CsK3Lu4Hf4O16 (P-1) | r2SCAN | net magnetic moment μ 0.00 Bohr magnetons per atom
Rb2Na3Lu5O10 (R-3m) | r2SCAN | net magnetic moment μ 0.00 Bohr magnetons per atom
InO (I4/mmm) | r2SCAN | net magnetic moment μ 0.00 Bohr magnetons per atom
LiTi16Ta5C14O9 (P31m) | r2SCAN | net magnetic moment μ 0.00 Bohr magnetons per atom
CaNi35Zn22Ge6 (Cmmm) | r2SCAN (remark: the magnetic order is undecided) | net magnetic moment μ 0.01 Bohr magnetons per atom
Bi31TcAs16S31Cl (Pm) | r2SCAN+rVV10 | net magnetic moment μ 0.00 Bohr magnetons per atom
YVRu2 (Fm-3m) | r2SCAN | net magnetic moment μ 0.00 Bohr magnetons per atom
Li4MoFe8 (I4/m) | r2SCAN | net magnetic moment μ 1.56 Bohr magnetons per atom
lithium monoboride (LiB) (P6_3/mmc) | r2SCAN | net magnetic moment μ 0.00 Bohr magnetons per atom
PdSe (P42/m) | HSE06 | net magnetic moment μ 0.00 Bohr magnetons per atom
Sr2Pb2Ti3O10 (Fmm2) | r2SCAN | net magnetic moment μ 0.00 Bohr magnetons per atom
NaSrGaO3 (Pna21) | r2SCAN | net magnetic moment μ 0.00 Bohr magnetons per atom
Si7O4N6 (Cmc2_1) | r2SCAN | net magnetic moment μ 0.00 Bohr magnetons per atom
SnSiSe4 (I-4) | r2SCAN | net magnetic moment μ 0.00 Bohr magnetons per atom
Sc2Os (Fd-3m) | r2SCAN (remark: the magnetic order is undecided) | net magnetic moment μ 0.06 Bohr magnetons per atom
In5Os(BO3)6 (P-1) | r2SCAN (remark: the magnetic order is undecided) | net magnetic moment μ 0.03 Bohr magnetons per atom